Computed values

crystal & case & functional & remark & core-level Co 2p3/2 binding energy (from the Fermi level, calibrated to one measured line) [eV] \\
\hline
Co(0001) (clean surface) & surface Co atom (bonded to 9 Co, and to 2 Si of the adsorbate; 0.1 Å above the adsorbate-free surface's top heavy atom) beside intact adsorbed Si2H6, areal coverage of 1.19 per square nanometer & PBEsol ΔSCF on r2SCAN+rVV10 geometries & its lab check passed, but had no case like this; partly dissociated, with a bond stretched by over 18%; its calibration, in a metal, may not carry over; at best metastable, as a reacted form is lower; about the mean of a spin-split line & 778.37 \\